First-principles data

r²SCAN predicts that the lanthanum aluminum silicide La2AlSi (space group P2_1/m) has a density of states within about 0.2 eV of the Fermi level of 0.841 states/eV per atom.
GGA-PBEsol gives As substituting for Se (As_Se) (site 2 of 4) in FeSb2Se4 (space group P-1) (1 in every 16 substituted) (remark: not the ground state) a substitution energy of 0.28 eV.
r²SCAN+D3(BJ) predicts that Cl substituting for I (Cl_I) (site 2 of 2) in β-bismuth monoiodide (1 in every 12 substituted) has a substitution energy of -0.41 eV.
GGA-PBEsol gives Heusler UNi2In a volume of 16.2 Å³ per atom.
MACE-MPA-0 (machine-learned potential) gives H substituting for O (site 2 of 6) in MgZnO2 (space group Pm) (1 in 16) a substitution energy of 5.18 eV.
HSEsol gives the (110) surface of CV2 (space group Pbcn) (3.5 Å film) a density of states within about 0.2 eV of the Fermi level of 0.330 states/eV per atom.
GGA-PBEsol gives the (100) surface of Fr2VOF5 (space group I4mm) (9.5 Å film) (remark: doubtful: the cell isn't fully relaxed) a surface energy of 0.12 J/m².
HSE gives neutral Cd on the Sn site (Cd_Sn) in lead cadmium tin selenide PbCdSn2Se4 (space group Pmmm) (32-atom supercell, referenced to the pure elements) (remark: doubtful: it includes the strain energy of another functional's geometry) a formation energy of -0.39 eV.